Simulation summary

Calculations on a Zn atom (bonded to 4 O; to 5 O without the defect; 3.63 Å from the defect) at interstitial H (charge -1; as H on metal; nearest metals In at 1.7 Å, Ga at 2.9 Å, In at 2.9 Å, Ga at 3.4 Å and Ga at 3.5 Å) in low-density a-InGaZnO$_{4}$ (ρ = 5.53 g/cm³) with r2SCAN (remark: such values missed their lab check; a learned potential made the glass; usually not the lowest form at this charge; includes a lasting rearrangement of the glass) yield a quadrupole coupling C_Q of ⁶⁷Zn of -17.0 MHz and a field-gradient asymmetry η of 0.23.